Computed values

With transition-state theory on rev-vdW-DF2//r2SCAN+rVV10, we obtain for H2O adsorbed on a full inhibitor layer of acetic acid (bound by AcOH → C2H3O2* + ½ H2; 7.6 per nm²) on Ru (0001), bare (in-plane cell area 1.57 nm², pressure of the gas 10 Pa) (remark: r2SCAN+rVV10 missed its lab check on layers' densities and losses; includes a rearrangement of the surface) a log10 θeq of the intact molecule at 250 °C, neglecting reactions of -9.2.
With transition-state theory on ωB97M-V//r2SCAN+rVV10, we obtain for tetrakis(ethylmethylamido)hafnium adsorbed on a full inhibitor layer of butylphosphonic acid (bound by BuPO3H2 + OH* → PC4H10O3* + H2O; 3.4 per nm²), less one molecule per cell, on amorphous SiO2 with 4.1 OH per nm² (1.45 nm² cell, gas at 10 Pa) (remark: not checked against measurements; one patch of a glass that a learned potential made; the slab has a lower form; with estimated vibrations) a log10 θeq of the intact molecule at 250 °C, neglecting reactions of -3.9.
Calculations on MoCl5 adsorbed on a full inhibitor layer of benzaldehyde (bound by benzaldehyde → C7H5O* + ½ H2; 2.0 per nm²) on bare Mo(110) (1.54 nm² cell, gas at 10 Pa) with transition-state theory on r2SCAN+rVV10 (remark: not checked against measurements; with estimated vibrations) yield a log10 θeq of the intact molecule at 400 °C, neglecting reactions of 0.0.
Calculations on (2,4-dimethylpentadienyl)(ethylcyclopentadienyl)ruthenium adsorbed on a full inhibitor layer of butylphosphonic acid (bound by BuPO3H2 → PC4H10O3* + ½ H2; 5.6 per nm²) on clean TiN(100) surface (in-plane cell area 1.78 nm², pressure of the gas 10 Pa) with transition-state theory on rev-vdW-DF2//r2SCAN+rVV10 (remark: not checked against measurements; its electronic state is in doubt; with estimated vibrations) yield a log10 θeq of the intact molecule at 250 °C, neglecting reactions of -12.0.
Calculations on bis(2,4-dimethylpentadienyl)ruthenium adsorbed on a full inhibitor layer of acetic acid (bound by AcOH + NH2* → C2H3O2* + NH3; 4.3 per nm²) on amorphous Si3N4 with 4.3 NH2 and 4.3 NH per nm² (1.16 nm² cell, gas at 10 Pa) with transition-state theory on optB88-vdW//r2SCAN+rVV10 (remark: not checked against measurements; one patch of a glass that a learned potential made; the slab has a lower form; with estimated vibrations) yield a log10 θeq of the intact molecule at 250 °C, neglecting reactions of -6.0.
With transition-state theory on ωB97M-V//r2SCAN+rVV10, we obtain for WOCl4 adsorbed on a-Al₂O₃ (7.2 OH/nm²) (in-plane cell area 1.11 nm², pressure of the gas 10 Pa) (remark: not checked against measurements; includes a surface proton's move; one patch of a glass that a learned potential made; the slab has a lower form) a log10 θeq of the intact molecule at 250 °C, neglecting reactions of 0.0.
With transition-state theory on rev-vdW-DF2//r2SCAN+rVV10, we obtain for 1,3-dimethylimidazol-2-ylidene adsorbed on a-HfO₂ (6.7 OH/nm²) (in-plane cell area 1.19 nm², pressure of the gas 10 Pa) (remark: not checked against measurements; one patch of a glass that a learned potential made) a log10 θeq of the intact molecule at 250 °C, neglecting reactions of -0.4.
With transition-state theory on optB88-vdW//r2SCAN+rVV10, we obtain for 1-hexene adsorbed on bare W(110) (1.13 nm² cell, gas at 10 Pa) (remark: not checked against measurements) a log10 θeq of the intact molecule at 250 °C, neglecting reactions of 0.0.